DFT results

GaTa3O9 in Pmc21 / HSE06, with a core hole / spread of O 1s binding energies across sites (HSE06) 1.63 eV
ThTiO4 in I41/amd / HSE06, with a core hole / spread of O 1s binding energies across sites (HSE06) 0.00 eV
orthorhombic Cs₂CeO₃ in Cmc2₁ / HSE06, with a core hole / spread of O 1s binding energies across sites (HSE06) 0.12 eV